When Ni3Co (Fm-3m) is measured, the ordered moment is 1.9 μB (for Co, neutron diffraction). r²SCAN+SOC gives L12 Ni3Co (remark: doubtful: the cells may be in different spin or electronic states, so their differences needn't come from the stated change) a mean density of states in a window of roughly ±0.2 eV centred on EF of 1.438 states/eV per atom, a maximum spin magnetic moment on a single atom of 1.985 μB and a maximum on-site orbital magnetic moment (absolute value) of 0.110 μB.
WC gives PdGa (Pm-3m, No. 221) (remark: without LO-TO splitting) a highest-frequency Γ mode without LO–TO splitting of 151 cm⁻¹.
When unstrained RuO2 (rutile, P42/mnm) is measured, the highest zone-centre phonon is 716 cm⁻¹ (single crystal, B2g, highest of Raman-active modes only, Raman scattering). HSE06 gives rutile-type ruthenium oxide (biaxially strained by +3% in the (110) plane, cell otherwise fixed) (remark: without LO-TO splitting) a highest-frequency Γ mode without LO–TO splitting of 671 cm⁻¹.
optB88-vdW predicts that YCu5Sb (P4/mmm, No. 123) (in the YPd5Sb lattice) has a mean density of states in a window of roughly ±0.2 eV centred on EF of 0.513 states/eV per atom.
SevenNet-l3i5 (machine-learned potential) gives LiLa2RuO6 (C2/m, No. 12) (remark: not the ground state) a formation energy of -2.43 eV per atom.
PBEsol predicts that AgInGeSe4 (I-4, No. 82) (uniaxially strained by +0.5% along [001]) has a mean atomic volume of 25.5 Å³/atom.
HSE06 predicts that VPd2Ni2 (C2/m) has a θD from the mean sound velocity of 321.3 K.
In the lab, unstrained GaAs (ZnS type, F-43m) shows a band gap of 1.35 eV (298 K). r²SCANh predicts that zinc blende gallium(III) arsenide (+1.5% shear, axes [110] and [001]) has a calculated energy gap of 1.49 eV.
PBEsol predicts that barium metaniobate (BaNb2O6) (C2/m, No. 12) (uniaxially strained by -0.8% along [001]) has a ΔE vs. the undeformed cell of 0.396 meV atom⁻¹ and a uniaxial stress (tension positive) of -1.034 GPa.
non-SCC DFTB+LJ (tight binding) predicts that rhombohedral molybdenum(IV) sulfide (under biaxial strain of -0.8% in the (0001) plane) has a calculated min. direct gap of 2.237 eV.
SevenNet-l3i5 (machine-learned potential) predicts that Gd2Cu2GeSn (P-6m2) has an elastic tensor component C44 of 40.50 GPa, a Poisson's ratio (Hill) of 0.307, a vL (polycrystal) of 3.809 km/s, a polycrystalline shear wave velocity of 2.010 km/s and a θD from the mean sound velocity of 241.7 K.
HSE06 gives Ni3Sn (P63/mmc, No. 194) (under biaxial strain of +1.6% in the (10-10) plane) (remark: without LO-TO splitting) a highest-frequency Γ mode without LO–TO splitting of 256 cm⁻¹.
r²SCAN+D3(BJ)-ATM predicts that ordered MgScMo0.5W0.5O4 (C2/m, No. 12) (uniaxially strained by -0.75% along [010]) (remark: not the ground state) has a maximum spin magnetic moment on a single atom of 1.621 μB.
r2SCAN predicts that LuHfTaO6 (P42nm, No. 102) (remark: without LO-TO splitting) has a highest-frequency Γ mode without LO–TO splitting of 828 cm⁻¹.
MACE-MPA-0 (machine-learned potential) predicts that Nb5Ag (Cmmm, No. 65) (uniaxially strained by -3% along [100]) has a softest optical mode frequency at q = 0 (negative if unstable) of 76.19 cm⁻¹.
HSE06 predicts that ZrCu2In (Fm-3m) has a formation energy of -0.30 eV per atom.
r2SCAN predicts that Cu3BiS4 (I-42m, No. 121) (remark: without LO-TO splitting) has a highest-frequency Γ mode without LO–TO splitting of 296 cm⁻¹.
r²SCAN+rVV10 predicts that Ni2In3 (P-3m1, No. 164) (biaxially strained by +2% in the (11-20) plane, cell otherwise fixed) has a calculated energy gap of 0.00 eV.
r2SCAN predicts that ordered K0.5Rb1.5TlI3 (C2, No. 5) has a mean atomic volume of 47.3 Å³/atom.
LDA gives AlBN2 (Cm, No. 8) (under biaxial strain of -1.5% in the (001) plane) a mean atomic volume of 8.6 Å³/atom.
DSH gives Cs2MoF5 (P4/mmm, No. 123) (remark: not the ground state) a maximum spin magnetic moment on a single atom of 2.663 μB.
HSE12s predicts that PrInSe2 (Amm2, No. 38) has a maximum spin magnetic moment on a single atom of 1.932 μB.
r2SCAN gives RbBaSrO6Br (R3m) (remark: doubtful) a directional harmonic mean hole mass ⟨1/mh*⟩⁻¹ of 2.746 mₑ.
HSE06 gives Cs5AuSOSe (P4mm) (remark: doubtful: it includes the strain energy of another functional's geometry) a mixing energy relative to Cs5AuO2Se and Cs5AuS2Se in the P4/mmm structure of -5.029 meV atom⁻¹.